DFT results

| formula | symmetry | functional | result |
|---|---|---|---|
| Ca₂Cu₂Ga | Immm | r2SCAN meta-GGA | root-mean-square displacement of Ca along one axis at 0 K 0.054 Å; root-mean-square displacement of Cu along one axis at 0 K 0.050 Å; root-mean-square displacement of Ga along one axis at 0 K 0.047 Å |
| Nb6Co16Si7 | Fm-3m | r2SCAN meta-GGA | root-mean-square displacement of Nb along one axis at 0 K 0.035 Å; root-mean-square displacement of Co along one axis at 0 K 0.037 Å; root-mean-square displacement of Si along one axis at 0 K 0.044 Å |
| Mg₅Pd₁₀Si₁₆ | F-43m | r2SCAN meta-GGA | root-mean-square displacement of Mg along one axis at 0 K 0.063 Å; root-mean-square displacement of Pd along one axis at 0 K 0.036 Å; root-mean-square displacement of Si along one axis at 0 K 0.049 Å |
| Ba4TeSeI2 | P2/m | r²SCAN+rVV10 | root-mean-square displacement of Ba along one axis at 0 K 0.043 Å; root-mean-square displacement of Te along one axis at 0 K 0.041 Å; root-mean-square displacement of Se along one axis at 0 K 0.047 Å; root-mean-square displacement of I along one axis at 0 K 0.045 Å |
| half-Heusler MnPtSn | - | r2SCAN meta-GGA | root-mean-square displacement of Mn along one axis at 0 K 0.046 Å; root-mean-square displacement of Pt along one axis at 0 K 0.032 Å; root-mean-square displacement of Sn along one axis at 0 K 0.036 Å |
| CaIn2O4 | Pnma | r2SCAN meta-GGA | root-mean-square displacement of Ca along one axis at 0 K 0.048 Å; root-mean-square displacement of In along one axis at 0 K 0.032 Å; root-mean-square displacement of O along one axis at 0 K 0.056 Å |
| C₂H₆ClCuSe | P2₁/c | r²SCAN+rVV10 | root-mean-square displacement of Cu along one axis at 0 K 0.059 Å; root-mean-square displacement of C along one axis at 0 K 0.082 Å; root-mean-square displacement of H along one axis at 0 K 0.161 Å; root-mean-square displacement of Se along one axis at 0 K 0.049 Å; root-mean-square displacement of Cl along one axis at 0 K 0.068 Å |
| Cu₃VSe₄ | P-43m | r2SCAN meta-GGA | root-mean-square displacement of Cu along one axis at 0 K 0.049 Å; root-mean-square displacement of V along one axis at 0 K 0.039 Å; root-mean-square displacement of Se along one axis at 0 K 0.042 Å |
| MnGa4O8 | C2/m | r²SCAN+U | root-mean-square displacement of Mn along one axis at 0 K 0.034 Å; root-mean-square displacement of Ga along one axis at 0 K 0.036 Å; root-mean-square displacement of O along one axis at 0 K 0.053 Å |
| LiClO₄·H₂O | C2/c | r2SCAN meta-GGA | root-mean-square displacement of Li along one axis at 0 K 0.098 Å; root-mean-square displacement of H along one axis at 0 K 0.155 Å; root-mean-square displacement of Cl along one axis at 0 K 0.049 Å; root-mean-square displacement of O along one axis at 0 K 0.072 Å |
| BaAg₅ | P6/mmm | r2SCAN meta-GGA | root-mean-square displacement of Ba along one axis at 0 K 0.044 Å; root-mean-square displacement of Ag along one axis at 0 K 0.045 Å |
| Ge₃O₄ | Pbam | r2SCAN meta-GGA | root-mean-square displacement of Ge along one axis at 0 K 0.039 Å; root-mean-square displacement of O along one axis at 0 K 0.055 Å |